Task: estimate the r²SCAN+rVV10 result for wurtzite GaN with Li on 12.5% of the cation sites and Ti on 25% of the cation sites (stress-free, one quasi-random Ga30Ti12Li6N48 cell, single domain) (remark: not checked against measurements).
Answer: elastic constant C11 279 GPa, elastic constant C12 125 GPa, elastic constant C13 105 GPa, elastic constant C33 236 GPa and elastic constant C44 78 GPa

Q: What does DFT (PBEsol) give for wurtzite GaN in which Be replaces 4.17% of the cations and O replaces 4.17% of the anions (cell and ions relaxed to zero stress, one Ga₄₆Be₂N₄₆O₂ SQS cell, single ferroelectric domain) (remark: not checked against measurements)?
A: The elastic constant C11 is 327 GPa, the elastic constant C12 is 119 GPa, the elastic constant C13 is 90 GPa, the elastic constant C33 is 377 GPa and the elastic constant C44 is 88 GPa.

Q: What does DFT (LDA) give for Lu-doped wurtzite Al₀.₆₇Sc₀.₃₃N with Lu on 4.17% of cation sites (cell and ions relaxed to zero stress, one Al₃₀Sc₁₆Lu₂N₄₈ SQS cell, single ferroelectric domain) (remark: not checked against measurements)?
A: The elastic constant C11 is 301 GPa, the elastic constant C12 is 161 GPa, the elastic constant C13 is 142 GPa, the elastic constant C33 is 172 GPa and the elastic constant C44 is 103 GPa.

Q: What does DFT (LDA) give for vacancy-compensated Mg-doped Pca2₁ ZrO₂, Mg on 3.12% of cation sites and vacancies on 1.56% of O sites (film orientation (001), biaxial strain +1%, alloy model: one Zr₃₁MgO₆₃ SQS, domain state: single, tensor axes: 1 = long axis, 3 = P direction from the fluorite reference) (remark: not checked against measurements)?
A: The elastic constant C11 is 344 GPa, the elastic constant C22 is 372 GPa, the elastic constant C33 is 355 GPa, the elastic constant C23 is 121 GPa, the elastic constant C13 is 110 GPa and the elastic constant C12 is 130 GPa.